DFT results

| formula | symmetry | system | theory | remark | result |
|---|---|---|---|---|---|
| Na3PS2Se2 | Fmm2 | - | DFT (LDA) | - | direction-averaged hole mass mh (harmonic mean) 0.678 m0 |
| monoclinic indium gallium aluminum arsenide InGaAl5As7 | #8 | +1% uniaxial strain along [010] | vdW-DF-C09 | - | direction-averaged hole mass mh (harmonic mean) 0.178 m0 |
| trigonal MgZrCSe | #156 | - | DFT-PBEsol | doubtful | direction-averaged hole mass mh (harmonic mean) 2.925 m0 |
| defect chalcopyrite HgGa2S4 | #82 | - | DFT-PBE | - | direction-averaged hole mass mh (harmonic mean) 0.435 m0 |
| orthorhombic Cd3ZnPbSeTe4 | #21 | - | DFT-r2SCAN | doubtful | direction-averaged hole mass mh (harmonic mean) 0.537 m0 |
| Zn2ZrTiO6 | R3 | - | DFT-PBE | - | direction-averaged hole mass mh (harmonic mean) 1.661 m0 |
| Ga4Al2P3As3 | P3m1 | - | DFT-PBEsol | - | direction-averaged hole mass mh (harmonic mean) 0.217 m0 |
| orthorhombic SiSe2 | - | - | r2SCAN+rVV10 | - | direction-averaged hole mass mh (harmonic mean) 1.278 m0 |
| beta-Ge3N4 | - | +1% biaxial strain in the (0001) plane | DFT-PBEsol | doubtful | direction-averaged hole mass mh (harmonic mean) 3.783 m0 |
| WMoO6 | Amm2 | - | r2SCAN+rVV10 | doubtful | direction-averaged hole mass mh (harmonic mean) 1.624 m0 |
| BaCaTi2O6 | P4mm | - | DFT-PBE | doubtful | direction-averaged hole mass mh (harmonic mean) 1.633 m0 |
| trigonal AlNO4 | #152 | +4.5% shear strain between [0001] and [1-100] | DFT-PBEsol | doubtful | direction-averaged hole mass mh (harmonic mean) 5.156 m0 |
| orthorhombic ordered Sn0.5Si0.25Ge0.25O2 | #71 | +1% biaxial strain in the (001) plane | DFT-PBE | - | direction-averaged hole mass mh (harmonic mean) 1.427 m0; E(ε) − E(0) 3.653 meV atom⁻¹; mean biaxial stress (tension positive) 5.800 GPa |
| tetragonal sodium bismuth hafnium oxide NaBiHf2O6 | #99 | - | DFT-PBEsol | doubtful | direction-averaged hole mass mh (harmonic mean) 1.808 m0 |
| monoclinic ordered MgGe0.5Si0.5O3 | #9 | - | DFT-r2SCAN | - | direction-averaged hole mass mh (harmonic mean) 3.746 m0 |
| monoclinic PbGe3S4 | #6 | on the lattice of PbGe3Se4 | DFT-r2SCAN | - | direction-averaged hole mass mh (harmonic mean) 1.744 m0 |
| rhombohedral YLuSe2F2 | #166 | +1.6% biaxial strain in the (0001) plane, other dimensions held | DFT-PBE | - | direction-averaged hole mass mh (harmonic mean) 0.430 m0; E(ε) − E(0) 5.320 meV atom⁻¹; mean biaxial stress (tension positive) 2.455 GPa |
| monoclinic ordered In0.25Ga0.25Al0.5N | #6 | +2% biaxial strain in the (001) plane | WC | - | direction-averaged hole mass mh (harmonic mean) 0.512 m0 |
| Ga2AlN3 | P3m1 | +6.75% shear strain between [1-100] and [0001] | DFT (LDA) | - | direction-averaged hole mass mh (harmonic mean) 0.458 m0 |
| trigonal ordered HfS1.6Se0.4 | #164 | - | DFT-PBEsol | - | direction-averaged hole mass mh (harmonic mean) 0.305 m0 |
| ScAl3N4 | Cm | - | SCAN | doubtful | direction-averaged hole mass mh (harmonic mean) 3.095 m0 |
| orthorhombic magnesium zinc tin oxide MgZnSnO4 | #74 | +1% biaxial strain in the (001) plane | DFT-PBEsol | doubtful | direction-averaged hole mass mh (harmonic mean) 1.548 m0 |
| orthorhombic ZrSi2O6 | #21 | at 4 GPa | DFT-PBE | doubtful | direction-averaged hole mass mh (harmonic mean) 1.889 m0 |
| rhombohedral strontium tungsten oxide Sr3WO6 | #148 | on the lattice of Ca3WO6 | DFT-r2SCAN | - | direction-averaged hole mass mh (harmonic mean) 3.179 m0 |
| trigonal magnesium zinc oxide Mg2ZnO3 | #164 | +2% uniaxial strain along [0001] | mBJ | - | direction-averaged hole mass mh (harmonic mean) 1.371 m0 |
| trigonal cadmium mercury zinc telluride Cd3HgZn2Te6 | #156 | at 6 GPa | SCAN | - | direction-averaged hole mass mh (harmonic mean) 0.178 m0 |
| orthorhombic ordered Mg0.25Zn0.75S | #25 | - | DFT-PBE | - | direction-averaged hole mass mh (harmonic mean) 0.437 m0 |
| Zn3SSe2 | P3m1 | +0.5% uniaxial strain along [1-100] | GLLB-SC | - | direction-averaged hole mass mh (harmonic mean) 0.317 m0 |
| monoclinic SrC2N2Se2 | #15 | on the lattice of SrC2N2S2 | DFT-r2SCAN | doubtful | direction-averaged hole mass mh (harmonic mean) 1.417 m0 |
| rhombohedral MgGeSn2O6 | #146 | - | rev-vdW-DF2 | - | direction-averaged hole mass mh (harmonic mean) 1.987 m0 |
| glaserite K1.5Na0.5SO4 | - | at 5 GPa | DFT-PBE | doubtful | direction-averaged hole mass mh (harmonic mean) 3.809 m0 |
| cubic perovskite NaTaO3 | - | +2% biaxial strain in the (001) plane | DFT-r2SCAN | doubtful | direction-averaged hole mass mh (harmonic mean) 1.647 m0 |